First-principles data

| Formula | Symmetry | Theory | Remark | d ln μ/d ln V of the magnetic moment μ | Bulk modulus [GPa] |
|---|---|---|---|---|---|
| YCo3Zn2 | P6/mmm | r²SCAN | - | 0.67 | 126 |
| SmCo3B2 | P6/mmm | r²SCAN | 4f moments left out | 3.08 | 200 |
| Sr5ZnGa2 | I4/mcm | r²SCAN | - | 0.07 | 23.6 |
| Zr2CoSn2 | C2/m | r²SCAN | - | 2.24 | 113 |
| Ca3PtO6 | R-3 | r²SCAN | - | 0.02 | 112 |
| ScCoIrSn | F-43m | r²SCAN | - | 0.88 | 161 |
| Sr2CuGe | P2_1/m | r²SCAN | - | 4.95 | 26.3 |
| CrCoPt2 | P4/mmm | r²SCAN | - | 0.91 | 195 |
| CrFeNi6 | P4/mmm | r²SCAN | - | 1.16 | 193 |
| FeNi9Al2 | P4/mmm | r²SCAN | - | 0.66 | 204 |
| NiPdPtAl | Pmmm | r²SCAN | - | 0.85 | 206 |
| Y3Co11B4 | P6/mmm | r²SCAN | - | 1.21 | 179 |